According to rev-vdW-DF2//r2SCAN+rVV10, the etch step (*Si)3SiBr + HBr(g) → (*Si)2SiBr2 + *SiH (HBr breaking the Si-Si back bond) on Si(111) whose top-layer Si atoms each carry one Br (A = 1.15 nm² per surface cell) (remark: not checked against measurements) has an adsorption energy of the unreacted molecule (negative = exothermic) of -0.17 eV and an energy of the product relative to the separated reactants of 2.33 eV.